Simulation summary

| formula | space group | theory | result |
|---|---|---|---|
| Y2NiB4O10 | #14 | r2SCAN+U | formation energy per atom -3.00 eV/atom |
| Ba3Au2Al3 | #63 | DFT-r2SCAN | volume-normalized absorption cross section of a small nanosphere in water (400–700 nm) 22 μm²/μm³; volume-normalized absorption cross section of a small nanosphere in water (700–1350 nm) 8.3 μm²/μm³ |
| HgGa2Cl8 | #12 | r2SCAN+rVV10 | me* 0.98 m_0 |
| Y5HfN6 | #12 | DFT-r2SCAN | volume-normalized absorption cross section of a small nanosphere in water (400–700 nm) 4.8 μm²/μm³; volume-normalized absorption cross section of a small nanosphere in water (700–1350 nm) 26 μm²/μm³ |